Calculated properties

| Formula | Symmetry | Method | Remark | Formation energy per atom [eV/atom] | experiment |
|---|---|---|---|---|---|
| CdPbSSe | Pmm2, #25 | LDA | - | -0.4 | - |
| ordered Ru₂Ge₀.₅Sn₀.₅ | P-6, #174 | PET-OMat-S (machine-learned potential) | - | 0.2 | - |
| TaInK₄Cl₁₂ | R-3m, #166 | rSCAN | doubtful: it includes the strain energy of another functional's geometry | -1.8 | - |
| ordered Hf₀.₅Zr₀.₅SiO₄ | I-4m2, #119 | MS2 | doubtful: it includes the strain energy of another functional's geometry | -3.3 | - |
| TaSbS₅ | I4mm, #107 | PBEsol | - | -0.2 | - |
| potassium hexachloroniobate(V) (KNbCl₆) | F-43m, #216 | optB88-vdW | - | -1.8 | - |
| scandium aluminate (ScAlO₃) | Cm, #8 | PBEsol | - | -3.2 | - |
| Sr2TiHfO6 | I4/m | SevenNet-l3i5 (machine-learned potential) | - | -3.3 | - |
| ZrMg₁₄Li | Amm2, #38 | revPBE | doubtful: it includes the strain energy of another functional's geometry | 0.0 | - |
| GeSSe | C2, #5 | LDA | - | -0.2 | - |
| tantalum pentoxide (Ta₂O₅) | Pmm2, #25 | PBE | doubtful: it includes the strain energy of another functional's geometry | -2.9 | Ta2O5 (phase not stated): formation enthalpy = -2027 kJ/mol |
| ordered Sc₀.₄Ga₀.₂Al₀.₄N | R-3m, #166 | r2SCAN | doubtful: it includes the strain energy of another functional's geometry | -1.4 | - |